Pb2Sn4CdHgTe8 (Fmmm) by SevenNet-0 (machine-learned potential) → aggregate shear-wave velocity VS 1.526 km s⁻¹, Debye characteristic temperature from elastic data 158.9 K
intermetallic Mg9InGa2 (P4/mmm), Ge substitutional on Ga (Ge_Ga), 12.5% Ge doping by r2SCAN → near-Fermi-level density of states (DOS, window half-width ≈ 0.4 eV) 0.372 states/eV per atom
Na2HfI6 (sodium hafnium iodide) (R-3), free-standing 2D crystal, 2-layer stack by GW (G0W0@r2SCAN) → calculated Eg 4.77 eV
In3GaN4 (indium gallium nitride) (I-42m), neutral H interstitial (H_i), 32-atom cell, μi = μi(pure element) by r2SCAN+D3(BJ) → defect formation enthalpy ΔHf 1.12 eV